the reaction AlH2(Cp)* → AlH(Cp)* + H* on Al/Ru-terminated RuAl(110) by optB88-vdW//rev-vdW-DF2 (remark: the same calculation in rev-vdW-DF2 missed its lab check; the top lies below the separated reactants or products) → energy of the transition state relative to the gas-phase reactant -3.98 eV